With LAK, we obtain for B1 Ga1 In1 P3 (No. 44) a calculated band-gap energy of 0.94 eV.
Calculations on ordered In₁.₅Al₀.₅O₃ (No. 146) with HSE yield a calculated band-gap energy of 3.45 eV.